{"compound": "clean (111) surface of rhodium", "system": "band of the C-H stretch of CH bonded to two C and Rh (the lower in wavenumber of 2 such; one mode per cell) at the reacting site before the step C5H5* + H* → CpH (earlier: CpH dissociates at a bond to H), simulation cell of 1.0 nm²", "method": "DFT (PBEsol)", "remark": "not checked against measurements", "out-of-plane IR intensity per cell [km/mol]": 0.1}
{"compound": "Ru(0001) with a (2×2) O adlayer at quarter-monolayer coverage in hcp hollows", "system": "band of the C-C stretch of CH bonded to two C and Ru (mixed with the bend of CH bonded to two C and Ru; the 2nd highest in wavenumber of 4 such; 2 modes per cell) at the reacting site after the step RuCp2 → Ru(C5H5)* + C5H5*, simulation cell of 1.0 nm²", "method": "DFT (PBEsol)", "remark": "not checked against measurements; the product may have lower forms", "out-of-plane IR intensity per cell [km/mol]": 0.0}
{"compound": "fully OH-passivated Si(111) (one group on each first-layer atom)", "system": "band of the bend of OH bonded to Si (4 modes per cell) at the reacting site after the step O-H* + MoO2Cl2 → O-MoO2Cl* + HCl, simulation cell of 1.2 nm²", "method": "DFT (PBEsol)", "remark": "not checked against measurements; an idealized termination; the product may have lower forms", "out-of-plane IR intensity per cell [km/mol]": 56}
{"compound": "SiO2(101) (α-cristobalite, 4.9 single silanols/nm²)", "system": "band of the antisymmetric Si-O stretch of O bonded to two Si (one mode per cell) at the reacting site after the step O-SiMe3* + SiCl4 → O-SiCl3* + SiMe3Cl (earlier: SiMe3(NMe2) binds at O-H and loses NMe2 as HNMe2), simulation cell of 1.6 nm²", "method": "rev-vdW-DF2", "remark": "not checked against measurements; the product may have lower forms", "out-of-plane IR intensity per cell [km/mol]": 370}
{"compound": "β-Si3N4(0001) with NH2 and NH coverages of 6.0 and 6.0 nm⁻²", "system": "band of the N-H stretch of hydrogen-bonded NH2 bonded to Si (one mode per cell) at the reacting site before the step N-HfCl(NH2)2* + NH3 → N-Hf(NH2)3* + HCl (earlier: HfCl4 binds at N-H and loses Cl as HCl, then NH3 replaces the grafted group's Cl with NH2, releasing HCl (twice)), simulation cell of 1.5 nm²", "method": "r2SCAN+rVV10", "remark": "not checked against measurements", "out-of-plane IR intensity per cell [km/mol]": 25}
{"compound": "bare (10-10) surface of GaN", "system": "band of the rock of CH3 bonded to Si (the highest in wavenumber of 3 such; 3 modes per cell) at the reacting site after the step SiMe3(NMe2) → SiMe3* + NMe2*, simulation cell of 1.0 nm²", "method": "DFT (PBEsol)", "remark": "not checked against measurements; the product may have lower forms", "out-of-plane IR intensity per cell [km/mol]": 50}
{"compound": "OH-covered monoclinic HfO2(-111) (2.3 terminal OH nm⁻², 2.3 bridging OH nm⁻²)", "system": "band of the symmetric Hf-O stretch of OH bonded to two Hf (one mode per cell) at the reacting site after the step O-H* + MoOCl4 → O-MoOCl3* + HCl, simulation cell of 1.3 nm²", "method": "r2SCAN+rVV10", "remark": "not checked against measurements; other bonds also changed, which the equation doesn't show; the product may have lower forms; less sure, as it couples to atoms that were held", "out-of-plane IR intensity per cell [km/mol]": 3.9}
{"compound": "hydroxylated alpha-Al2O3 (0001) carrying 15.3 × 10¹⁴ bridging OH/cm²", "system": "band of the bend of OH bonded to two Al (the 2nd highest in wavenumber of 3 such; one mode per cell) at the reacting site after the step O-H* + (O)2HfCl2* → (O)3HfCl* + HCl (earlier: HfCl4 binds at O-H and loses Cl as HCl, then the grafted group loses Cl as HCl to another O-H), simulation cell of 1.4 nm²", "method": "DFT (PBEsol)", "remark": "not checked against measurements; the product may have lower forms", "out-of-plane IR intensity per cell [km/mol]": 3.4}
{"compound": "clean (110) surface of molybdenum", "system": "band of the in-plane vibration of H bonded to three Mo (mixed with the up-and-down vibration of H bonded to three Mo; the 3rd highest in wavenumber of 3 such; 2 modes per cell) at the reacting site before the step SiH2* → SiH* + H* (earlier: SiH4 dissociates at its bond to H, then the fragment gives H to the face), simulation cell of 1.1 nm²", "method": "rev-vdW-DF2", "remark": "not checked against measurements", "out-of-plane IR intensity per cell [km/mol]": 0.2}
{"compound": "hydroxylated hexagonal La2O3(0001), with 10.0 OH per nm²", "system": "band of the bend of OH bonded to three La (the higher in wavenumber of 2 such; 6 modes per cell) at the reacting site after the step O-H* + MoO2Cl2 → O-MoO2Cl* + HCl, 1.2 nm² cell", "method": "rev-vdW-DF2", "remark": "not checked against measurements; one of several forms of this termination; the product may have lower forms", "out-of-plane IR intensity per cell [km/mol]": 6.7}
{"compound": "a-InGaZnO4, bare surface", "system": "band of the antisymmetric deformation of CH3 bonded to Al (2 modes per cell) at the reacting site after the step AlMe2* → AlMe* + Me* (earlier: AlMe3 monomer dissociates at its bond to Me), simulation cell of 1.2 nm²", "method": "DFT (PBEsol)", "remark": "not checked against measurements; one small patch, and a learned potential made the glass; the product may have lower forms; rough, from few k-points", "total in-plane IR intensity per cell (both components added) [km/mol]": 2.6}
{"compound": "clean (111) surface of aluminum", "system": "band of the Al-Mo stretch of Mo bonded to four Al and four Cl (mixed with the motion of the slab's own bonds; Al-Cl stretch of Cl bonded to Al and Mo; one mode per cell) at the reacting site after the step MoCl5 → MoCl4* + Cl*, simulation cell of 1.1 nm²", "method": "rev-vdW-DF2", "remark": "not checked against measurements; the product may have lower forms", "out-of-plane IR intensity per cell [km/mol]": 0.3}